Q: What does PET-OMat-S (machine-learned potential) give for Pd2PbGe (Pmn2_1, orthorhombic)?
A: The shear modulus (Hill average) is 26.97 GPa, the Young's modulus (Hill average) is 73.81 GPa, the highest zone-centre vibration of the computed cell is 208.1 cm⁻¹, the Poisson's ratio (Hill average) is 0.368, the longitudinal speed of sound in a polycrystal is 3.493 km/s and the transverse speed of sound in a polycrystal is 1.595 km/s.

Q: What does GGA-PBE give for Y2HfTiC8 (Pmmm, orthorhombic) (superlattice with 1/1 periodicity)?
A: The volume is 10.0 Å³/atom.

Task: estimate the PET-OMat-S (machine-learned potential) result for Pt3PdGe4 (Pm, monoclinic).
Answer: formation energy -0.47 eV/atom

Task: estimate the GGA-PBE result for Pt2NiPdGe4 (Pm, monoclinic) (superlattice with 2/2 periodicity).
Answer: volume 16.0 Å³/atom

Task: estimate the SevenNet-l3i5 (machine-learned potential) result for MgZnPI (Pm, monoclinic) (superlattice with 3/3 periodicity).
Answer: formation energy -0.56 eV/atom

Q: What does PET-MAD-S 1.6 (machine-learned potential) give for Al2NP (P3m1, trigonal)?
A: The shear modulus (Hill average) is 67.59 GPa, the Young's modulus (Hill average) is 171.4 GPa, the elastic constant C11 is 203.3 GPa, the elastic constant C12 is 71.60 GPa, the elastic constant C13 is 73.27 GPa and the elastic constant C33 is 274.6 GPa.

Task: estimate the SevenNet-l3i5 (machine-learned potential) result for PdCoSi2 (Pmmn, orthorhombic).
Answer: elastic Debye temperature 315.2 K

Q: What does PET-OMat-S (machine-learned potential) give for Cd4TeSSe2 (P3m1, trigonal) (superlattice with 3/3 periodicity)?
A: The formation energy is -0.57 eV/atom.